First-principles data

Crystal	Symmetry	Method	B0 [GPa]
Ti2Ni3Zn	P63/mmc, hexagonal	r²SCAN	174
ZrGe2O6	Pbcn, orthorhombic	r²SCAN	231